Computed values

Calculations on an O atom (bonded to 2 In and 2 Zn; 3.12 Å from the defect) at interstitial H (charge -1; as H on metal; nearest metals In at 1.8 Å, Zn at 2.0 Å, Ga at 2.9 Å, Ga at 3.0 Å and Ga at 3.2 Å) in glassy InGaZnO4 with r²SCAN (remark: such values missed their lab check; a learned potential made the glass; usually not the lowest form at this charge; includes a lasting rearrangement of the glass) yield a quadrupole coupling C_Q of ¹⁷O of 1.30 MHz and a field-gradient asymmetry η of 0.38.